Calculated properties

According to r2SCAN on r2SCAN+rVV10 geometries, a surface Si atom (bonded to 3 Si, and to N of the adsorbate; 2.8 Å below the adsorbate-free surface's top heavy atom) beside reacted NF3 (split into N (on Si) and 3 × F (on Si)) on (OH + H)/Si(100)-(2×1) (one pair per dimer, all OH on one side of the row) (coverage 0.85 per nm²) (remark: other products may be lower) has a Bader effective charge of silicon in the ground state of 0.80 e and a net Bader charge of the core-ionized silicon atom, core-hole charge included of -0.41 e.